formula & symmetry & case & method & remark & free-to-bound emission linewidth at 0 K (electron capture in charge state +1) [eV] & emission FWHM at 0 K for hole capture in charge state 0 [eV] \\
\hline
polar orthorhombic HfO2 & Pca21 & Ta_Hf, total magnetic moment 0 μB for q = +1 and 1 μB for q = 0 & DD-r2SCAN & such values missed their lab check & 0.54 & 0.55 \\